First-principles data

With DFT-r2SCAN, we obtain for Ag<sub>3</sub>Li<sub>2</sub> (No. 166) a mass density of 6.84 g/cm^3, a decomposition energy (negative if stable) of 52 meV/atom, a cohesive energy E<sub>c</sub> of 2.45 eV atom⁻¹ and a D(E<sub>F</sub>) of 0.29 per eV per atom.
Calculations on BiCl<sub>2</sub>LaO<sub>2</sub> (No. 129) with DFT-r2SCAN yield a mass density of 6.47 g/cm^3, a decomposition energy (negative if stable) of 19 meV/atom and a cohesive energy E<sub>c</sub> of 4.86 eV atom⁻¹.